Simulation summary

crystal & symmetry & case & method & density ρ [g/cm^3] & cohesive energy E_c [eV/atom] \\
\hline
SrCaPb & P-62m & spin-unpolarized & r²SCAN & 5.17 & 2.96 \\